Hf₂Zn₂Ga(110) surface (Cmmm), 8.0 Å slab by DFT (PBEsol) -> surface energy 2.19 J/m2